{"compound": "ordered Ge0.5Sn0.5O2", "space_group": "P2_1/c, #14", "method": "MACE-MPA-0 (machine-learned potential)", "ΔEf [eV atom⁻¹]": -1.77}